First-principles data

Formula; Case; Theory; Remark; Result
SiO2/4H-SiC(1-100) stack; "C atom (bonded to 1 C at 1.51 Å and 3 Si at 1.94 to 1.98 Å; bonded to the added C; 1.1 Å into the 4H-SiC from the interface) at interstitial C (charge +1; spin moment 1 μB; 0.9 Å into the 4H-SiC from the interface) in a stack"; PBEsol ΔSCF on HSE06 geometries; "atoms' shifts narrowly missed their lab check; one small model of the interface; includes a wider rearrangement of the stack; atoms move off their sites"; "initial-state term of ΔEB(C 1s) relative to the same atom in the defect-free model 1.62 eV; C 1s chemical shift due to final-state effects, relative to the same atom in the defect-free system -0.20 eV"
TiN(100) (clean surface); "C atom (in C4H12NSi; bonded to 2 H, N and C; one of 2 alike) of the adsorbed product of the step SiH2(NEt2)2 → SiH2(NEt2)* + NEt2*, coverage 0.86 per nm²"; r2SCAN ΔSCF on r2SCAN+rVV10 geometries; "not checked against measurements; the program warned about the relaxation's electronic state; the product may have lower forms"; initial-state part of the C 1s shift (relative to C bonded to 2 H, N and C in gaseous SiH2(NEt2)2, after adding the adsorbate-free surface's work function) 0.40 eV
Si(100)(2×1) with 0.5 ML OH and 0.5 ML H paired on each dimer, with OH confined to one side of the row; "C atom (in C3H9Si; bonded to 3 H and Si; one of 3 alike) of the adsorbed product of the step O-H* + SiMe3(NMe2) → O-SiMe3* + HNMe2, coverage 0.85 per nm²"; r2SCAN ΔSCF on r2SCAN+rVV10 geometries; "not checked against measurements; the surface is metastable, as it has a lower form; the product may have lower forms"; initial-state shift ΔE_init(C 1s) relative to C bonded to 3 H and Si in a free Me3SiNMe2 molecule 0.12 eV
fluorinated monoclinic HfO2(-111), with 18.3 F per nm²; "C atom (bonded to O and Co; C-O 1.14 Å, C-Co 1.80 Å; one of 5 alike) of intact adsorbed dicobalt hexacarbonyl tert-butylacetylene, coverage 0.76 per nm²"; r2SCAN ΔSCF on r2SCAN+rVV10 geometries; "not checked against measurements; the surface is metastable, as it has a lower form; a bond of the surface opens"; initial-state part of the C 1s shift (relative to C bonded to O and Co in gaseous CCTBA, a mean over 5 such atoms) 0.70 eV
amorphous Si3N4 with 4.3 F and 4.3 NH per nm²; "C atom (in C2H3O2; bonded to 2 O and C) of reacted acetic acid (split into C2H3O2 (on Si) and H (on N)), coverage 0.86 per nm²"; r2SCAN ΔSCF on r2SCAN+rVV10 geometries; "not checked against measurements; one small patch, and a learned potential made the glass; the surface is metastable, as it has a lower form; other products may be lower"; initial-state C 1s CLS vs. C with 2 O and one C as nearest neighbors in AcOH vapor 0.47 eV
hexagonal La2O3(0001) hydroxylated to 10.0 OH groups/nm²; C atom (bonded to O and 2 C, and to O of the surface) of intact adsorbed acetylacetone (enol), coverage 0.83 per nm²; r2SCAN ΔSCF on r2SCAN+rVV10 geometries; "not checked against measurements; one of several forms of this termination; the surface is metastable, as it has a lower form; at best metastable, as a reacted form is lower; a bond of the surface opens"; initial-state part of the C 1s shift (relative to C bonded to O and 2 C in gaseous Hacac, 1.25, 1.43 and 1.50 Å from its heavy neighbours) -0.40 eV
β-Ga2O3; carbon substitutional on oxygen complexed with a beryllium substitutional on gallium, charge +3, on the Ga site with 6 O at 1.94 to 2.07 Å and the O site with 4 Ga at 1.87 to 2.07 Å, atom: C with 2 O at 1.30 Å and 1 Ga at 2.07 Å, part of the defect; r2SCAN ΔSCF; such values missed their lab check; initial-state C 1s binding-energy shift with respect to the C interstitial with charge +4 -2.55 eV
adsorbate-free W(110); C atom (bonded to 3 H and C) of intact adsorbed BuSH, coverage 0.88 per nm²; r2SCAN ΔSCF on r2SCAN+rVV10 geometries; "not checked against measurements; at best metastable, as a reacted form is lower"; initial-state part of the C 1s shift (relative to C bonded to 3 H and C in gaseous BuSH, after adding the adsorbate-free surface's work function) 0.77 eV